First-principles data

Q: What does HSE06 give for trigonal magnesium cadmium oxide Mg<sub>2</sub>CdO<sub>3</sub> (space group P-3m1)?
A: The calculated least direct gap is 3.83 eV, the density is 5.49 g/cm³ and the energy above competing phases is 55 meV/atom.